Computed values

[optB86b-vdW] Hf2RhNi (P4/mmm): calculated bandgap energy = 0.00 eV
[DFT (PBEsol)] V₃B₄ (Immm, orthorhombic), under uniaxial strain of -1% in the [100] direction: lowest optical-branch frequency at the BZ center (negative for an imaginary mode) = 254.6 1/cm
[DFT (r2SCAN)] Mg2RuIn3 (R-3m): heat of formation = -0.05 eV/atom
[SG4] SbNbO4 (Cmc21), -1.6% biaxial strain in the (001) plane: strain energy = 5.184 meV per atom, average in-plane stress (tensile positive) = -3.629 GPa
[DFT (r2SCAN)] ordered In₀.₄Al₀.₆As (R-3m, rhombohedral): heat of formation = -0.21 eV/atom
[DFT (PBEsol)] ScHf₅ (P-62m, hexagonal): lowest optical-branch frequency at the BZ center (negative for an imaginary mode) = 86.24 1/cm
[DFT (r2SCAN)] Hf₃Rh₆Zn₂Ga (Immm, orthorhombic): lowest optical-branch frequency at the BZ center (negative for an imaginary mode) = 88.73 1/cm
[DFT (r2SCAN)] RbTlCuAuI₄ (C2, monoclinic), under uniaxial strain of +0.5% in the [100] direction: lowest optical-branch frequency at the BZ center (negative for an imaginary mode) = 19.33 1/cm
[DFT (r2SCAN)] Rh2CdCu3 (Cmmm): calculated bandgap energy = 0.00 eV
[DFT (r2SCAN)] In₃GaTeSe₂S (Pm, monoclinic): hole effective mass mh* harmonically averaged over directions = 1.069 m₀, highest zone-center phonon frequency of the computed cell = 322.7 1/cm, alloy formation enthalpy from the Pm parent compounds In₃GaTeS₃ and In₃GaTeSe₃ = -0.772 meV per atom
[rVV10] SnZr₃STe₇ (P3m1, trigonal), (0001) in-plane biaxial strain of -3.6%, no out-of-plane cell relaxation: lowest optical-branch frequency at the BZ center (negative for an imaginary mode) = 15.65 1/cm
[PBEsol+DMFT] CoRh2Pt (I-4m2), on the lattice of RuRh2Pt: maximum dynamically screened moment of a d shell in the paramagnetic state = 1.454 μB, maximum short-time (τ = 0) d-shell moment = 1.883 μB, ratio of the quasiparticle effective mass to the band mass = 2.500
[DFT (LDA)] Ca₂MgSbAs (Cmc2₁, orthorhombic): hole effective mass mh* harmonically averaged over directions = 0.264 m₀
[r2SCAN-L] Li₂RhSb (F-43m, cubic): DOS near EF (about ±0.2 eV) = 0.483 states/eV per atom, Fermi velocity averaged over the Fermi surface = 6.550 10⁵ m/s
[hybrid DFT (HSE06)] TiPd₄ (I4/m, tetragonal): heat of formation = -0.59 eV/atom
[DFT (PBEsol)] Mo₆PtAg (Pm-3, cubic) (remark: without LO-TO splitting): ω_max(Γ) = 244 1/cm